DFT results

crystal, case, functional, remark, result
clean Rh(111) single-crystal surface, "ordered monolayer of the thiol C11H22S (R-SH → RS* + ½ H2, R = undec-10-enyl)", rev-vdW-DF2, this kind of calculation missed its lab check, "packing density with the lowest energy per molecule (out of 4.02, 4.6 and 5.36) 4.02 molecules/nm²"
unfunctionalized TiN(100), "ordered monolayer of the sulfonic acid C4H10O3S (R-SO3H → RSO3* + ½ H2, R = butyl)", BEEF-vdW on rev-vdW-DF2 geometries, this kind of calculation missed its lab check, "packing density with the lowest energy per molecule (out of 3.2, 3.74 and 4.48) 3.20 molecules/nm²"
"bare tetragonal SrTiO3(001), TiO2-ended", "ordered monolayer of the amine C8H19N (R-NH2 → RNH2*, R = octyl)", BEEF-vdW on rev-vdW-DF2 geometries, this kind of calculation missed its lab check, packing density with the lowest energy per molecule (out of 3.3 and 4.95) 3.30 molecules/nm²
clean Ir(111) single-crystal surface, "ordered monolayer of the thiol C6HF5S (R-SH → RS* + ½ H2, R = pentafluorophenyl)", optB88-vdW on rev-vdW-DF2 geometries, "this kind of calculation missed its lab check; at one density or more, a ring has leant over, and binds through its carbons", "packing density with the lowest energy per molecule (out of 2.62, 3.14 and 3.93) 2.62 molecules/nm²"
H–Ge(111) (one H on each surface Ge), "ordered monolayer of the alkyne C8H6 (Ge-H* + R-C≡CH → Ge-CH=CHR*, R = phenyl)", rev-vdW-DF2, this kind of calculation missed its lab check, packing density with the lowest energy per molecule (out of 3.61 and 4.81) 3.61 molecules/nm²
"4H-SiC(0001):OH, with a 1:1 ratio of OH to top-layer Si atoms", "ordered monolayer of the aminosilane C6H17NSi (O-H* + R-SiMe2(NMe2) → O-SiMe2R* + HNMe2, R = ethyl)", BEEF-vdW on rev-vdW-DF2 geometries, this kind of calculation missed its lab check; on the hexagonally stacked one of this polytype's two terraces, "packing density with the lowest energy per molecule (out of 2.04, 2.44 and 3.05) 2.04 molecules/nm²"
bare rutile GeO2(110), "ordered monolayer of the carboxylic acid C11H5F17O2 (R-COOH → RCOO* + H*, R = 1H,1H,2H,2H-perfluorodecyl, H* on a surface anion)", BEEF-vdW on rev-vdW-DF2 geometries, this kind of calculation missed its lab check; sensitive to the slab's thickness, "packing density with the lowest energy per molecule (out of 2.24, 2.8 and 3.74) 2.80 molecules/nm²"
clean Ta(110) single-crystal surface, "ordered monolayer of the carboxylic acid C7HF5O2 (R-COOH → RCOO* + ½ H2, R = pentafluorophenyl)", optB88-vdW on rev-vdW-DF2 geometries, "this kind of calculation missed its lab check; at one density or more, a carboxylate has bent over, and binds through its carbon too", "packing density with the lowest energy per molecule (out of 3.26, 3.72 and 4.35) 3.26 molecules/nm²"
clean Ag(111) single-crystal surface, "ordered monolayer of the carboxylic acid C7H5F9O2 (R-COOH → RCOO* + ½ H2, R = 1H,1H,2H,2H-perfluorohexyl)", r²SCAN+rVV10 on rev-vdW-DF2 geometries, this kind of calculation missed its lab check, "packing density with the lowest energy per molecule (out of 2.32, 2.78 and 3.47) 2.32 molecules/nm²"
clean Pt(111) single-crystal surface, "ordered monolayer of the carboxylic acid C8H8O2 (R-COOH → RCOO* + ½ H2, R = benzyl)", BEEF-vdW on rev-vdW-DF2 geometries, this kind of calculation missed its lab check, "packing density with the lowest energy per molecule (out of 3.75, 4.28 and 5) 3.75 molecules/nm²"
clean Co(0001) single-crystal surface, "ordered monolayer of the thiol C12H10S (R-SH → RS* + ½ H2, R = biphenyl-4-yl)", BEEF-vdW on rev-vdW-DF2 geometries, this kind of calculation missed its lab check, "packing density with the lowest energy per molecule (out of 3.17, 3.81 and 4.76) 3.81 molecules/nm²"
bare Al(111), "ordered monolayer of the thiol C6H5F9S (R-SH → RS* + ½ H2, R = 1H,1H,2H,2H-perfluorohexyl)", optB88-vdW on rev-vdW-DF2 geometries, this kind of calculation missed its lab check, "packing density with the lowest energy per molecule (out of 2.42, 2.9 and 3.63) 3.63 molecules/nm²"
unfunctionalized NiAl(110), "ordered monolayer of the carboxylic acid C5H10O2 (R-COOH → RCOO* + ½ H2, R = butyl)", r²SCAN+rVV10 on rev-vdW-DF2 geometries, this kind of calculation missed its lab check, packing density with the lowest energy per molecule (out of 3.46 and 4.33) 4.33 molecules/nm²
bare α-Al2O3(1-102), "ordered monolayer of the thiol C18H38S (R-SH → RS* + H*, R = octadecyl, H* on a surface anion)", BEEF-vdW on rev-vdW-DF2 geometries, this kind of calculation missed its lab check, packing density with the lowest energy per molecule (out of 2.74 and 4.11) 2.74 molecules/nm²
"bare WC(0001), ending in W", "ordered monolayer of the carboxylic acid C19H38O2 (R-COOH → RCOO* + ½ H2, R = octadecyl)", r²SCAN+rVV10 on rev-vdW-DF2 geometries, "this kind of calculation missed its lab check; at one density or more, a carboxylate has bent over, and binds through its carbon too", "packing density with the lowest energy per molecule (out of 3.9, 4.55 and 5.47) 5.47 molecules/nm²"
clean Au(111) single-crystal surface, "ordered monolayer of the alkyne C14H26 (R-C≡CH → RCC* + ½ H2, R = dodecyl)", BEEF-vdW on rev-vdW-DF2 geometries, this kind of calculation missed its lab check; without the herringbone reconstruction, "packing density with the lowest energy per molecule (out of 3.92, 4.58 and 5.49) 5.49 molecules/nm²"